Task: estimate the r2SCAN meta-GGA result for Cu substituting for Si in Ni6SiSb [P4/mmm] (1 in 4).
Answer: energy of substitution 1.71 eV

Q: What does DFT (PBEsol) give for a Zn(Ag) center in Ag3Pt [Pm-3m] (1-in-24 replacement)?
A: The energy of substitution is -0.88 eV.

Task: estimate the optB88-vdW result for a Si(B) center (site 3 of 3) in AlB6N7 [C2] (1-in-24 replacement) (remark: doubtful: it includes the strain energy of another functional's geometry).
Answer: energy of substitution 4.00 eV

Task: estimate the rMS-RPBEl result for Pb substituting for Mo in MoPd6Al [P4/mmm] (1 in 4) (remark: doubtful: it includes the strain energy of another functional's geometry).
Answer: energy of substitution -0.76 eV

Q: What does N12 give for a S(Se) center in CdSe4Y2 [I41/amd] (1-in-16 replacement) (remark: doubtful: it includes the strain energy of another functional's geometry)?
A: The energy of substitution is -0.27 eV.

Q: What does LAK give for a Ga(Li) center in LiNbO3-type lithium tantalate (1-in-8 replacement) (remark: doubtful: it includes the strain energy of another functional's geometry)?
A: The energy of substitution is 5.15 eV.

Q: What does DFT (PBEsol) give for a Cu(Ni) center (next to 4 Al and 8 Ni) in AlNi6Zr [P4/mmm] (1-in-24 replacement)?
A: The energy of substitution is 0.07 eV.

Task: estimate the HSE06 hybrid DFT result for a C(N) center in GaN2PZr4 [P-6m2] (1-in-8 replacement).
Answer: energy of substitution 1.14 eV

Q: What does HSE06 hybrid DFT give for a Zn(Al) center (next to 2 As and 2 P) in Al3As2P [I-4m2] (1-in-15 replacement) (remark: doubtful: it includes the strain energy of another functional's geometry)?
A: The energy of substitution is 1.86 eV.

Q: What does MS1 give for a Ti(Sn) center in chalcopyrite cadmium tin phosphide (1-in-8 replacement) (remark: doubtful: it includes the strain energy of another functional's geometry)?
A: The energy of substitution is -0.81 eV.

Task: estimate the MACE-MPA-0 (machine-learned potential) result for a Ti(V) center in B2VW2 [P4/mbm] (1-in-6 replacement).
Answer: energy of substitution -0.18 eV

Task: estimate the DFT (PBEsol) result for a F(O) center (site 1 of 11) in Magnéli phase O11Ti6 (1-in-22 replacement) (remark: doubtful).
Answer: energy of substitution 0.52 eV

Task: estimate the r²SCAN+D3(BJ) result for a Ti(V) center (next to 3 F and 3 O) in F5O3V4 [Imm2] (1-in-12 replacement).
Answer: energy of substitution -1.47 eV

Q: What does DFT (PBEsol) give for a Si(B) center (site 2 of 2) in B3Ca4LuO10 [Cm] (1-in-6 replacement)?
A: The energy of substitution is 2.17 eV.

Q: What does r²SCAN+rVV10 give for F substituting for O (site 3 of 3) in KFeTi2O6 [C2/c] (1 in 24) (remark: not the ground state; doubtful: it includes the strain energy of another functional's geometry)?
A: The energy of substitution is -0.54 eV.

Q: What does DFT (PBEsol) give for Ga substituting for Zn in Mg3ZnO4 [P-43m] (1 in 4) (remark: doubtful)?
A: The energy of substitution is 0.31 eV.

Q: What does SevenNet-0 (machine-learned potential) give for Ni substituting for Co (next to 8 Si) in MoCo3Si5 [I-4m2] (1 in 12)?
A: The energy of substitution is 0.04 eV.

Task: estimate the MACE-MPA-0 (machine-learned potential) result for a Mg(In) center (6-fold site) in In7Sn3 [P63mc] (1-in-28 replacement).
Answer: energy of substitution -0.14 eV

Q: What does MACE-MPA-0 (machine-learned potential) give for a Ni(Pd) center (site 3 of 4) in Pd20Te7 [R-3] (1-in-20 replacement)?
A: The energy of substitution is 0.63 eV.

Q: What does DFT (PBEsol) give for a Zn(Cu) center in Bi3CuHf2 [P-4m2] (1-in-4 replacement)?
A: The energy of substitution is -0.40 eV.

Q: What does DFT (PBEsol) give for a Bi(Ca) center in potassium calcium chloride [Cmcm] (1-in-6 replacement)?
A: The energy of substitution is 5.90 eV.

Task: estimate the TM result for Mg substituting for Al (site 2 of 6) in GaAl6NP6 [Cm] (1 in 18) (remark: doubtful: it includes the strain energy of another functional's geometry).
Answer: energy of substitution 1.18 eV

Q: What does PET-MAD-S 1.6 (machine-learned potential) give for a Sn(Sb) center (site 1 of 2) in In6NPSb4 [Pmm2] (1-in-8 replacement)?
A: The energy of substitution is 0.84 eV.

Task: estimate the BEEF-vdW result for a P(Se) center (site 2 of 6) in HfPt3Se6Te2 [P3m1] (1-in-18 replacement) (remark: doubtful: it includes the strain energy of another functional's geometry).
Answer: energy of substitution 0.74 eV

Task: estimate the DFT (PBEsol) result for vanadium incorporated on the tantalum sublattice in Si8Ta2TiZr [C2] (1-in-6 replacement).
Answer: energy of substitution 0.11 eV

Task: estimate the DFT (PBEsol) result for a Li(Ti) center in C15 Cr2Ti (1-in-8 replacement).
Answer: energy of substitution 2.98 eV

Task: estimate the r²SCAN+rVV10 result for a Si(Ga) center (site 1 of 2) in Al2Ga2InSb5 [Cm] (1-in-6 replacement) (remark: doubtful).
Answer: energy of substitution 1.46 eV

Task: estimate the DFT (PBEsol) result for an Al(Mg) center (next to 4 Ir and 10 Mg) in AgIr2Mg6 [P-3m1] (1-in-24 replacement).
Answer: energy of substitution -0.30 eV

Q: What does DFT (PBEsol) give for a P(Se) center (site 2 of 2) in S3Se2Te3Zn8 [Pm] (1-in-4 replacement)?
A: The energy of substitution is 1.45 eV.

Q: What does PET-MAD-S 1.6 (machine-learned potential) give for Ge substituting for Al (site 3 of 4) in GaAl2N2P [P1] (1 in 8)?
A: The energy of substitution is 2.89 eV.

Task: estimate the HSE06 hybrid DFT result for a F(O) center (4-fold site) in mercury(II) tungstate [C2/c] (1-in-16 replacement) (remark: doubtful: it includes the strain energy of another functional's geometry).
Answer: energy of substitution 0.41 eV

Task: estimate the DFT-LDA result for Sn substituting for Al (site 1 of 2) in Sc9Al3O2 [P-3m1] (1 in 6) (remark: doubtful: it includes the strain energy of another functional's geometry).
Answer: energy of substitution -0.75 eV